Simulation summary

- the reaction RhCl(PF3)2* → Rh(PF3)2* + Cl* on Rh(211) precovered with 11.2 B per nm², 1.78 nm² cell: r2SCAN+rVV10//rev-vdW-DF2 (remark: the same calculation in rev-vdW-DF2 missed its lab check on clean surfaces' barriers; the surface itself rearranges; only an estimate, as no saddle converged; the slab's lower magnetic state isn't used) energy of the transition state relative to the gas-phase reactant -4.35 eV
- reaction N2H4* → 2 NH2* on Ru(0001) precovered with 1.3 hfac per nm², 1.59 nm² cell, hfac: hexafluoroacetylacetonate: r2SCAN+rVV10//rev-vdW-DF2 (remark: the same calculation in rev-vdW-DF2 missed its lab check on clean surfaces' barriers; any barrier to entering the layer is left out) energy of the transition state relative to the gas-phase reactant -1.94 eV
- *MoCl4 → *MoCl3 + *Cl on NH*-precovered Mo(110), 7.1 NH* nm⁻², slab area 1.12 × 10⁻¹⁴ cm² per cell: RPBE//rev-vdW-DF2 (remark: the layer has a lower arrangement that the search missed; the layer rearranges into a higher form than its reference, and a lower one may exist; the search may have missed a lower arrangement of the layer) energy of the transition state relative to the gas-phase reactant -2.26 eV, energy of the transition state less that on the clean surface, both relative to the gas 1.17 eV
- H loss from adsorbed CH3OH to give CH2OH* and H* on Ir(111) after preadsorption of 1.9 C5H5 per nm², slab area 1.61 × 10⁻¹⁴ cm² per cell: RPBE//rev-vdW-DF2 (remark: the layer has a lower arrangement that the search missed; any barrier to entering the layer is left out) energy of the transition state relative to the gas-phase reactant 0.99 eV